Simulation summary

HSE06 hybrid DFT predicts that interstitial C in 3C-SiC (F-43m) (3C polytype, charge +1, spin 1/2, about D2 symmetry, nucleus: C with 4 Si at 1.86 to 1.89 Å, 5.76 Å from the atom with the most spin, mean of 4 alike) has an isotropic ¹³C hyperfine coupling constant of 3.69 MHz, a b(¹³C) (where A∥ = a + 2b) of 0.40 MHz, a spin density integrated over the atom's Voronoi cell of 0.004 electrons, a PAW-sphere s spin population of the atom of 0.001 electrons and a N_p↑ − N_p↓ in the atom's PAW sphere of 0.002 electrons.